Computed values

sapphire (aluminium oxide), substitutional Zr impurity at the Al site adjacent to a substitutional Ga impurity at the Al site (Zr_Al–Ga_Al), charge 0, spin 1/2, about C1 symmetry, nucleus: Al with 6 O at 1.84 to 2.01 Å, 3.5 Å from the atom with the most spin by hybrid DFT (HSE06) (remark: this charge is never the stable one; the isotropic part lacks core polarization) => a_iso(²⁷Al) 24.1 MHz, axial part b of the aluminum-27 hyperfine interaction (A∥ = A_iso + 2b) 1.38 MHz
aluminium nitride, missing N atom adjacent to a substitutional Ga impurity at the Al site (v_N–Ga_Al), charge -2, spin 1/2, about Cs symmetry, nucleus: Al with 3 N at 1.94 to 1.96 Å, 2.71 Å from the atom with the most spin, mean of 2 alike by r2SCAN on HSE06 geometries (remark: the isotropic part lacks core polarization) => a_iso(²⁷Al) 311 MHz, axial part b of the aluminum-27 hyperfine interaction (A∥ = A_iso + 2b) 20.7 MHz